Relaxed structures from a DFT study of In on Ga's site at the P core of the perfect 60° dislocation in GaP (F-43m)

They can include metastable forms and reference structures, such as a clean host or a free molecule. Learned potentials proposed many of the starting structures, and made any amorphous part.

The defect in the dipole's cell (Ga287InP288, charge -2), relaxed in r2SCAN:
576
Lattice="18.2202 -18.9769 -0.8794 21.7806 18.9769 0.4988 0 0 15.4207" pbc="T T T"
P 23.802 -0.412 -0.21
P 22.115 -3.566 0.006
Ga 17.621 -2.768 -0.012
Ga 24.33 -2.744 0.011
P 20.064 -6.724 0.146
Ga 22.281 -5.929 0.127
P 15.474 -3.612 0.069
P 19.846 -16.206 0.186
Ga 15.491 -15.426 0.238
Ga 22.128 -15.407 0.188
P 22.297 -13.034 0.216
Ga 17.858 -12.253 0.242
Ga 24.57 -12.269 0.235
P 17.903 -9.892 0.244
P 24.623 -9.872 0.214
Ga 20.117 -9.089 0.203
P 26.882 -6.628 0.192
Ga 15.636 -5.959 0.203
P 29.18 -3.259 0.167
P 15.647 -13.064 0.299
Ga 26.876 -9.047 0.254
Ga 29.137 -5.711 0.252
P 10.665 -0.646 0.266
Ga 13.521 -9.125 0.358
P 13.47 -6.795 0.36
Ga 11.188 -2.92 0.388
Ga 31.665 -2.594 0.433
P 11.327 -9.899 0.481
Ga 9.109 -6.132 0.588
P 38.909 -0.418 0.622
P 32.338 -0.311 0.603
Ga 34.595 0.4 0.618
P 6.885 -6.781 0.694
P 9.101 -3.842 0.706
Ga 4.975 -2.759 0.84
P 35.064 2.745 0.795
Ga 33.107 6.761 0.92
P 5.49 -0.44 1.03
Ga 7.813 0.26 1.038
Ga 1.178 0.423 1.004
Ga 30.873 3.798 0.965
P 30.888 6.104 1.024
P 8.332 2.593 1.102
Ga 28.666 9.88 1.13
Ga 29.065 0.84 1.155
P 28.685 3.128 1.231
In 10.867 3.27 1.25
P 10.877 5.886 1.213
Ga 26.485 6.836 1.24
P 13.142 9.112 1.234
P 26.452 9.158 1.239
P 24.334 5.947 1.328
Ga 13.137 6.695 1.286
P 19.877 9.079 1.335
Ga 15.399 9.893 1.303
Ga 22.094 9.884 1.314
P 22.147 12.247 1.335
P 15.459 12.278 1.301
Ga 17.729 13.043 1.345
Ga 24.361 13.068 1.3
P 15.63 2.728 1.421
Ga 24.479 3.587 1.383
P 17.698 5.915 1.368
Ga 19.917 6.712 1.368
P 17.926 15.408 1.397
P 24.529 15.424 1.371
Ga 20.208 16.217 1.41
P 13.867 -0.516 1.501
P 22.317 2.756 1.477
Ga 17.846 3.542 1.452
Ga 16.016 0.368 1.601
P 20.517 -0.42 1.694
P 27.135 -0.295 1.727
Ga 22.686 0.405 1.687
P 18.757 -3.574 1.939
Ga 20.945 -2.767 1.904
P 25.574 -3.493 1.977
Ga 14.351 -2.814 1.977
Ga 27.82 -2.575 2.005
Ga 18.776 -15.406 2.123
Ga 21.188 -12.242 2.145
P 21.241 -9.871 2.133
Ga 23.482 -9.08 2.131
P 16.744 -6.747 2.131
P 23.447 -6.701 2.069
Ga 18.933 -5.933 2.065
Ga 25.682 -5.869 2.093
P 16.537 -16.232 2.153
P 18.949 -13.041 2.163
Ga 14.579 -12.255 2.238
P 27.992 -9.884 2.208
Ga 16.802 -9.101 2.177
P 30.268 -6.596 2.208
P 14.608 -9.91 2.27
Ga 12.371 -6.034 2.303
Ga 32.56 -5.868 2.341
P 12.259 -3.713 2.291
Ga 10.224 -9.163 2.431
P 32.721 -3.49 2.381
Ga 35.064 -2.746 2.448
P 10.203 -6.856 2.489
Ga 31.144 0.651 2.461
Ga 5.846 -5.968 2.647
P 35.596 -0.417 2.553
Ga 37.867 0.399 2.559
P 5.936 -3.629 2.743
Ga 8.148 -2.973 2.675
Ga 34.048 3.611 2.731
P 31.858 2.903 2.842
P 34.16 5.95 2.823
P 2.208 -0.396 2.928
P 8.767 -0.705 2.989
Ga 4.493 0.412 2.965
P 4.978 2.756 3.005
Ga 7.315 3.48 3.049
Ga 29.79 6.829 2.978
P 29.771 9.143 3.035
P 7.463 5.88 3.05
Ga 9.744 6.669 3.13
Ga 12.01 9.95 3.141
Ga 27.632 3.81 3.156
P 14.308 5.894 3.236
P 27.58 6.12 3.163
P 16.524 9.083 3.24
P 23.186 9.093 3.237
Ga 25.375 9.926 3.182
P 25.412 12.265 3.216
P 12.254 2.569 3.311
P 25.562 2.818 3.338
Ga 14.449 3.501 3.328
P 21.039 5.924 3.304
Ga 16.549 6.701 3.281
Ga 23.234 6.734 3.257
Ga 18.765 9.87 3.262
P 18.829 12.24 3.271
Ga 21.069 13.043 3.272
P 21.265 15.407 3.329
Ga 23.51 16.241 3.316
Ga 12.657 0.21 3.356
P 19.007 2.75 3.407
Ga 21.197 3.561 3.387
P 17.193 -0.427 3.578
Ga 19.368 0.394 3.583
Ga 25.991 0.488 3.582
P 23.844 -0.395 3.654
Ga 17.62 -2.769 3.845
P 15.471 -3.611 3.925
P 22.123 -3.557 3.861
Ga 24.339 -2.734 3.86
P 19.84 -16.206 4.046
P 20.066 -6.72 4.001
P 26.879 -6.627 4.046
Ga 22.284 -5.924 3.981
P 29.165 -3.27 4.01
Ga 15.479 -15.426 4.088
Ga 22.12 -15.406 4.053
P 22.295 -13.034 4.073
Ga 17.855 -12.253 4.096
Ga 24.569 -12.269 4.091
P 17.902 -9.89 4.099
P 24.622 -9.871 4.07
Ga 20.117 -9.086 4.058
Ga 26.873 -9.044 4.113
Ga 15.634 -5.958 4.057
Ga 29.134 -5.722 4.101
P 10.666 -0.663 4.118
P 15.641 -13.064 4.152
Ga 13.519 -9.128 4.212
P 13.468 -6.797 4.214
Ga 11.186 -2.932 4.241
P 11.325 -9.905 4.336
Ga 31.623 -2.596 4.289
Ga 9.107 -6.136 4.444
P 32.182 -0.268 4.406
P 38.904 -0.42 4.476
Ga 34.507 0.417 4.456
P 6.885 -6.785 4.551
P 9.098 -3.848 4.563
P 35.04 2.751 4.64
Ga 4.988 -2.749 4.696
Ga 30.898 3.79 4.798
Ga 33.108 6.755 4.771
P 5.532 -0.429 4.885
Ga 7.88 0.298 4.894
Ga 1.175 0.423 4.86
P 30.887 6.094 4.878
P 8.492 2.634 4.958
P 28.727 3.045 5.044
Ga 28.667 9.876 4.986
Ga 10.926 3.323 5.122
P 10.883 5.783 5.067
Ga 13.13 6.668 5.14
Ga 26.488 6.835 5.101
P 13.134 9.094 5.087
P 26.453 9.155 5.101
P 17.7 5.915 5.224
P 24.333 5.955 5.189
Ga 19.919 6.713 5.226
P 19.878 9.08 5.192
Ga 15.392 9.883 5.157
Ga 22.096 9.884 5.172
P 22.151 12.247 5.191
P 15.455 12.273 5.152
Ga 17.726 13.039 5.199
Ga 24.365 13.07 5.16
P 17.924 15.405 5.25
P 24.54 15.427 5.228
P 15.648 2.73 5.291
P 22.314 2.757 5.337
Ga 17.859 3.545 5.317
Ga 24.467 3.6 5.253
Ga 20.207 16.214 5.265
P 13.881 -0.524 5.379
Ga 16.026 0.369 5.463
Ga 22.697 0.408 5.539
P 20.526 -0.419 5.55
P 27.151 -0.331 5.565
P 18.76 -3.572 5.794
P 25.576 -3.497 5.833
Ga 14.354 -2.823 5.84
Ga 20.949 -2.765 5.76
Ga 29.067 0.877 5.751
P 23.448 -6.7 5.924
Ga 18.934 -5.931 5.92
Ga 25.685 -5.876 5.95
Ga 27.837 -2.633 5.874
P 16.524 -16.231 6.005
Ga 18.768 -15.406 5.977
P 18.946 -13.041 6.017
Ga 21.186 -12.241 6
P 21.24 -9.87 5.988
Ga 16.803 -9.098 6.031
Ga 23.481 -9.081 5.986
P 16.745 -6.745 5.985
Ga 14.585 -12.249 6.095
P 14.609 -9.906 6.126
P 27.998 -9.905 6.053
P 30.267 -6.602 6.058
P 12.259 -3.718 6.146
Ga 12.371 -6.038 6.159
Ga 32.559 -5.87 6.189
P 32.719 -3.485 6.222
Ga 10.224 -9.169 6.287
P 10.202 -6.861 6.345
Ga 35.063 -2.744 6.297
P 35.559 -0.408 6.379
Ga 37.849 0.401 6.398
Ga 31.356 0.671 6.439
Ga 5.847 -5.97 6.504
Ga 8.148 -2.972 6.529
P 5.936 -3.63 6.599
Ga 34.078 3.629 6.593
P 31.882 2.949 6.709
P 34.165 5.962 6.681
P 2.224 -0.395 6.774
Ga 4.511 0.415 6.809
P 5.011 2.756 6.846
Ga 29.801 6.821 6.836
P 8.767 -0.704 6.851
Ga 7.365 3.479 6.881
P 7.467 5.879 6.903
P 29.772 9.135 6.89
Ga 27.661 3.769 7.004
P 27.599 6.083 7.005
Ga 9.752 6.638 6.974
Ga 12.01 9.941 6.994
Ga 25.379 9.918 7.045
P 12.179 2.613 7.077
P 14.305 5.891 7.092
Ga 16.547 6.697 7.135
Ga 23.235 6.736 7.12
P 16.522 9.079 7.093
P 23.186 9.093 7.097
Ga 18.763 9.868 7.116
P 18.829 12.238 7.123
P 25.413 12.26 7.075
Ga 21.069 13.042 7.125
Ga 12.623 0.24 7.183
P 25.577 2.808 7.189
Ga 14.417 3.5 7.167
P 21.041 5.923 7.162
P 21.271 15.405 7.18
Ga 23.515 16.245 7.167
P 19.015 2.75 7.269
Ga 21.204 3.56 7.253
P 17.201 -0.427 7.437
Ga 19.377 0.394 7.442
P 23.86 -0.404 7.505
Ga 26.002 0.483 7.461
P 22.127 -3.558 7.716
Ga 17.623 -2.769 7.701
Ga 24.346 -2.745 7.723
Ga 22.286 -5.925 7.837
P 15.475 -3.613 7.784
P 19.852 -16.205 7.891
Ga 15.484 -15.422 7.947
Ga 22.139 -15.408 7.895
P 22.298 -13.035 7.925
Ga 24.572 -12.271 7.944
P 24.622 -9.874 7.923
Ga 20.118 -9.085 7.913
P 20.068 -6.719 7.855
P 26.882 -6.638 7.9
Ga 15.635 -5.961 7.914
P 29.174 -3.284 7.877
P 15.643 -13.061 8.009
Ga 17.856 -12.251 7.951
P 17.903 -9.889 7.954
Ga 26.878 -9.06 7.963
Ga 29.139 -5.74 7.959
P 10.664 -0.664 7.976
Ga 13.519 -9.128 8.069
P 13.469 -6.798 8.071
Ga 11.188 -2.934 8.095
Ga 31.64 -2.626 8.149
P 11.325 -9.907 8.193
Ga 9.107 -6.138 8.299
P 38.915 -0.419 8.306
P 32.265 -0.308 8.336
Ga 34.57 0.418 8.333
P 6.885 -6.791 8.406
P 9.098 -3.847 8.417
P 35.047 2.758 8.507
Ga 4.987 -2.745 8.55
Ga 33.109 6.753 8.634
P 5.529 -0.426 8.741
Ga 1.185 0.425 8.7
Ga 30.897 3.785 8.687
P 30.888 6.089 8.742
Ga 7.876 0.3 8.754
P 8.49 2.636 8.816
Ga 28.668 9.869 8.843
P 28.737 3.009 8.922
Ga 10.913 3.327 8.948
P 10.88 5.783 8.925
P 13.133 9.091 8.942
P 24.341 5.944 9.045
Ga 13.128 6.666 8.996
Ga 26.509 6.791 8.962
P 19.875 9.08 9.046
P 26.462 9.123 8.953
Ga 15.392 9.879 9.008
Ga 22.092 9.885 9.027
P 22.149 12.249 9.046
P 15.456 12.268 9
Ga 17.727 13.037 9.049
Ga 24.361 13.077 9.011
P 15.629 2.728 9.132
Ga 24.492 3.59 9.124
P 17.696 5.915 9.078
Ga 19.916 6.712 9.081
P 17.929 15.404 9.095
P 24.538 15.431 9.082
Ga 20.213 16.215 9.113
P 13.867 -0.515 9.212
P 22.333 2.753 9.192
Ga 17.846 3.543 9.165
Ga 16.015 0.368 9.313
P 20.542 -0.419 9.403
P 27.173 -0.334 9.439
Ga 22.718 0.404 9.403
P 18.764 -3.572 9.648
Ga 20.953 -2.767 9.617
P 25.581 -3.5 9.693
Ga 14.349 -2.817 9.689
Ga 27.845 -2.64 9.744
Ga 29.103 0.847 9.688
Ga 18.777 -15.403 9.824
P 21.242 -9.869 9.842
Ga 23.482 -9.08 9.84
P 16.747 -6.748 9.839
P 23.449 -6.7 9.779
Ga 18.936 -5.932 9.776
Ga 25.687 -5.879 9.804
P 16.539 -16.229 9.856
P 18.95 -13.039 9.87
Ga 21.189 -12.24 9.852
P 27.997 -9.906 9.91
Ga 16.805 -9.1 9.887
P 30.268 -6.608 9.918
Ga 14.586 -12.248 9.954
P 14.61 -9.906 9.983
Ga 12.37 -6.038 10.016
Ga 32.564 -5.889 10.041
P 12.258 -3.717 10.002
Ga 10.223 -9.171 10.145
P 32.737 -3.512 10.073
Ga 35.08 -2.753 10.149
P 10.201 -6.863 10.2
P 35.635 -0.424 10.224
Ga 37.897 0.401 10.242
Ga 31.402 0.667 10.333
Ga 5.846 -5.968 10.355
Ga 8.148 -2.97 10.384
P 5.936 -3.628 10.453
Ga 34.08 3.629 10.464
P 34.166 5.962 10.543
P 2.216 -0.392 10.627
P 31.884 2.95 10.593
P 8.765 -0.702 10.71
Ga 4.504 0.415 10.663
P 5.008 2.756 10.7
Ga 7.362 3.479 10.738
Ga 29.799 6.813 10.704
P 29.771 9.129 10.748
P 7.465 5.878 10.759
Ga 9.751 6.638 10.832
P 12.176 2.613 10.895
Ga 27.7 3.708 10.944
P 14.304 5.891 10.948
P 27.611 6.038 10.874
P 16.52 9.08 10.948
P 23.186 9.091 10.947
Ga 12.01 9.937 10.85
Ga 25.376 9.923 10.881
P 25.412 12.263 10.921
Ga 12.621 0.238 11.026
Ga 14.414 3.499 11.016
P 21.04 5.922 11.013
Ga 16.546 6.698 10.991
Ga 23.235 6.732 10.972
Ga 18.761 9.87 10.971
P 18.827 12.24 10.978
Ga 21.067 13.045 10.98
P 21.268 15.409 11.034
Ga 23.512 16.246 11.022
P 19.015 2.749 11.11
P 25.59 2.789 11.058
Ga 21.205 3.559 11.1
P 17.197 -0.429 11.281
Ga 19.372 0.392 11.286
P 23.874 -0.405 11.368
Ga 26.034 0.461 11.362
P 15.476 -3.62 11.629
P 22.126 -3.56 11.572
Ga 17.622 -2.771 11.553
Ga 24.347 -2.747 11.585
P 19.844 -16.205 11.744
Ga 22.122 -15.406 11.741
P 20.068 -6.721 11.711
Ga 22.286 -5.926 11.693
P 29.183 -3.28 11.737
Ga 15.496 -15.423 11.802
P 22.296 -13.033 11.779
Ga 17.861 -12.252 11.807
Ga 24.57 -12.268 11.799
P 17.905 -9.89 11.81
P 24.622 -9.871 11.778
Ga 20.119 -9.086 11.768
Ga 26.874 -9.046 11.813
P 26.881 -6.63 11.755
Ga 15.635 -5.965 11.766
Ga 29.14 -5.73 11.815
P 10.664 -0.66 11.833
P 15.649 -13.062 11.865
Ga 13.516 -9.13 11.926
P 13.468 -6.799 11.927
P 11.322 -9.911 12.05
Ga 11.189 -2.93 11.951
Ga 31.664 -2.644 11.994
P 32.395 -0.367 12.133
Ga 9.107 -6.135 12.153
P 38.916 -0.418 12.172
Ga 34.648 0.404 12.168
P 6.884 -6.784 12.258
P 9.1 -3.846 12.27
Ga 4.985 -2.747 12.405
P 35.065 2.753 12.363
Ga 33.1 6.746 12.496
P 5.523 -0.427 12.595
Ga 7.869 0.301 12.611
Ga 1.181 0.425 12.558
Ga 30.859 3.76 12.576
P 30.881 6.073 12.606
P 8.485 2.635 12.674
Ga 28.666 9.876 12.694
Ga 10.92 3.323 12.775
P 10.88 5.783 12.782
Ga 26.491 6.825 12.788
P 13.133 9.093 12.8
P 26.453 9.148 12.791
P 28.74 2.91 12.873
P 17.698 5.915 12.933
P 24.338 5.941 12.893
Ga 13.128 6.667 12.853
Ga 19.917 6.713 12.934
P 19.876 9.081 12.9
Ga 15.392 9.88 12.867
Ga 22.093 9.886 12.879
P 22.148 12.25 12.899
P 15.456 12.268 12.861
Ga 17.726 13.037 12.907
Ga 24.362 13.073 12.864
P 24.536 15.429 12.936
P 13.881 -0.535 13.049
P 15.646 2.728 12.974
P 22.322 2.754 13.042
Ga 17.856 3.543 13.011
Ga 24.487 3.581 12.982
P 17.93 15.403 12.956
Ga 20.212 16.217 12.971
P 20.52 -0.422 13.248
Ga 16.021 0.367 13.164
Ga 22.691 0.402 13.243
P 27.202 -0.33 13.32
P 18.759 -3.574 13.502
Ga 14.357 -2.827 13.537
Ga 20.947 -2.768 13.47
P 23.446 -6.705 13.636
Ga 18.934 -5.933 13.631
P 25.574 -3.506 13.551
Ga 27.833 -2.618 13.591
P 16.542 -16.231 13.717
Ga 18.779 -15.406 13.685
P 18.95 -13.042 13.727
Ga 21.188 -12.243 13.708
P 21.241 -9.873 13.698
Ga 16.805 -9.099 13.742
Ga 23.481 -9.083 13.697
P 16.745 -6.747 13.695
Ga 25.681 -5.879 13.662
Ga 14.588 -12.249 13.807
P 14.611 -9.906 13.837
P 27.993 -9.885 13.757
P 30.268 -6.596 13.776
Ga 12.371 -6.033 13.871
Ga 32.564 -5.878 13.903
P 12.26 -3.712 13.859
P 32.735 -3.504 13.941
Ga 10.224 -9.163 13.998
Ga 35.077 -2.749 14.007
Ga 29.107 0.786 13.99
P 10.203 -6.856 14.054
P 35.632 -0.423 14.104
Ga 37.891 0.399 14.112
Ga 31.458 0.591 14.052
Ga 5.845 -5.968 14.21
Ga 8.148 -2.973 14.237
P 5.935 -3.629 14.308
Ga 34.075 3.624 14.317
P 31.899 2.908 14.438
P 34.172 5.959 14.396
P 2.206 -0.394 14.486
Ga 4.49 0.413 14.514
P 4.979 2.756 14.546
Ga 29.786 6.833 14.549
P 8.763 -0.706 14.564
Ga 7.314 3.481 14.572
P 7.463 5.881 14.613
P 29.772 9.146 14.599
P 12.243 2.57 14.666
Ga 27.654 3.828 14.72
P 27.574 6.133 14.711
Ga 9.744 6.668 14.677
Ga 12.01 9.95 14.705
Ga 25.377 9.92 14.738
P 14.305 5.892 14.804
Ga 16.546 6.699 14.846
Ga 23.236 6.734 14.821
P 16.522 9.082 14.806
P 23.185 9.093 14.8
Ga 18.763 9.87 14.826
P 18.827 12.241 14.835
P 25.412 12.261 14.777
Ga 21.067 13.045 14.835
Ga 12.636 0.211 14.857
P 25.591 2.783 14.902
Ga 14.438 3.498 14.856
P 21.041 5.922 14.867
P 21.264 15.409 14.893
Ga 23.508 16.244 14.877
P 19.007 2.75 14.969
Ga 21.198 3.558 14.953
P 17.196 -0.427 15.14
Ga 19.372 0.394 15.143
Ga 25.962 0.415 15.17
